DFT results

With HSE06 on r2SCAN geometries, we obtain for a Zn atom (neighbours O at 1.94, 2.00, 2.06 and 2.20 Å; nearest metal Zn at 3.11 Å; 2.09 Å from the defect) at an O vacancy (charge +1; the missing O was bonded to 2 In and 2 Zn; nearest metals Zn at 1.8 Å, In at 2.0 Å, Zn at 2.1 Å, In at 2.4 Å and Ga at 3.4 Å) in a-InGaZnO$_4$ obtained at a quenching rate of 270 K ps⁻¹ (remark: a learned potential made the glass; it may ionize in a larger cell; this form is never the stable one in HSE06) a s-like net spin within the atom's PAW radius of 0.015 electrons, a p-orbital spin population in the atom's PAW sphere of 0.010 electrons and a d component of the site-projected spin magnetisation (PAW sphere) of 0.006 electrons.
With r²SCAN, we obtain for an In atom (neighbours O at 2.04, 2.14, 2.15 and 2.16 Å; nearest metal In at 3.21 Å; 2.18 Å from the defect) at an O vacancy (charge +1; the missing O was bonded to 4 In; nearest metals In at 2.0 Å, In at 2.2 Å, In at 2.3 Å, In at 2.7 Å and In at 3.4 Å) in amorphous In2O3 (remark: a learned potential made the glass; it may ionize in a larger cell; this form is never the stable one in HSE06) a s-like net spin within the atom's PAW radius of 0.029 electrons, a p-orbital spin population in the atom's PAW sphere of 0.024 electrons and a d component of the site-projected spin magnetisation (PAW sphere) of 0.007 electrons.
With HSE06 on r2SCAN geometries, we obtain for an O atom (neighbours Zn at 1.95 Å (which has 4 O), Zn at 2.00 Å (4 O), In at 2.14 Å (3 O), In at 2.25 Å (6 O); 3.32 Å from the defect) at an O vacancy (charge +1; the missing O was bonded to 1 In, 1 Ga and 2 Zn; nearest metals In at 1.8 Å, Zn at 2.2 Å, Zn at 2.6 Å, Ga at 3.0 Å and Ga at 3.6 Å) in amorphous In-Ga-Zn oxide (In:Ga:Zn = 3:1:2) (remark: a learned potential made the glass; this form is never the stable one in HSE06) a s-like net spin within the atom's PAW radius of 0.006 electrons and a p-orbital spin population in the atom's PAW sphere of 0.051 electrons.
With r²SCAN, we obtain for a Ga atom (neighbours O at 1.79, 1.88 and 1.89 Å; nearest metal Ga at 2.73 Å; 2.04 Å from the defect) with the most spin in its sphere at an O vacancy (charge +1; the missing O was bonded to 3 Ga; nearest metals Ga at 1.8 Å, Ga at 2.0 Å, Ga at 2.2 Å, In at 3.3 Å and Ga at 3.4 Å) in In-Ga-O in the amorphous phase (In:Ga at. ratio 1:2) (remark: a learned potential made the glass; this form is never the stable one in HSE06) a s-like net spin within the atom's PAW radius of 0.083 electrons, a p-orbital spin population in the atom's PAW sphere of 0.098 electrons and a d component of the site-projected spin magnetisation (PAW sphere) of 0.007 electrons.
With HSE06 on r2SCAN geometries, we obtain for a Zn atom (neighbours O at 2.00, 2.01, 2.01 and 2.08 Å; H at 2.13 Å; nearest metal Zn at 2.91 Å; 2.13 Å from the defect) at interstitial H (charge 0; as H on metal; nearest metals Zn at 1.7 Å, Zn at 2.1 Å, Zn at 2.5 Å, Zn at 2.8 Å and Zn at 3.1 Å) in In-Zn-O in the amorphous phase (In:Zn at. ratio 1:3) (remark: a learned potential made the glass; the structure isn't a minimum in HSE06; this form is never the stable one in HSE06) a s-like net spin within the atom's PAW radius of -0.004 electrons, a p-orbital spin population in the atom's PAW sphere of -0.001 electrons and a d component of the site-projected spin magnetisation (PAW sphere) of 0.017 electrons.
With HSE06 on r2SCAN geometries, we obtain for an In atom (neighbours O at 2.08, 2.10, 2.17, 2.17 and 2.18 Å; nearest metal In at 3.10 Å; 4.93 Å from the defect) at an O vacancy (charge +1; the missing O was bonded to 3 In and 1 Ga; nearest metals Ga at 1.8 Å, In at 2.3 Å, In at 2.6 Å, In at 2.7 Å and In at 3.7 Å) in amorphous indium gallium zinc oxide with an atomic ratio of In:Ga:Zn = 3:2:1 (remark: a learned potential made the glass; this form is never the stable one in HSE06) a s-like net spin within the atom's PAW radius of 0.003 electrons, a p-orbital spin population in the atom's PAW sphere of 0.001 electrons and a d component of the site-projected spin magnetisation (PAW sphere) of 0.000 electrons.
With HSE06 on r2SCAN geometries, we obtain for an In atom (neighbours O at 2.08, 2.12, 2.12, 2.18 and 2.26 Å; nearest metal In at 3.17 Å; 6.64 Å from the defect) at an O vacancy holding one H (charge 0; as H on metal; the missing O was bonded to 3 In and 1 Ga; nearest metals In at 1.8 Å, In at 2.4 Å, Ga at 2.5 Å, In at 3.5 Å and In at 3.6 Å) in amorphous indium gallium zinc oxide with an atomic ratio of In:Ga:Zn = 2:1:1 (remark: a learned potential made the glass; this form is never the stable one in HSE06) a s-like net spin within the atom's PAW radius of 0.004 electrons, a p-orbital spin population in the atom's PAW sphere of 0.002 electrons and a d component of the site-projected spin magnetisation (PAW sphere) of 0.001 electrons.
With LAK on r2SCAN geometries, we obtain for a Ga atom (neighbours O at 1.83, 1.88, 1.91, 1.92 and 2.09 Å; nearest metal Ga at 2.80 Å; 4.61 Å from the defect) at an O vacancy (charge +1; the missing O was bonded to 3 Ga; nearest metals Ga at 1.9 Å, Ga at 2.3 Å, Ga at 2.5 Å, Ga at 2.7 Å and Ga at 2.9 Å) in Ga$_2$O$_3$ with an amorphous structure (remark: a learned potential made the glass; the structure isn't a minimum in HSE06; this form is never the stable one in HSE06) a s-like net spin within the atom's PAW radius of 0.006 electrons, a p-orbital spin population in the atom's PAW sphere of 0.006 electrons and a d component of the site-projected spin magnetisation (PAW sphere) of 0.001 electrons.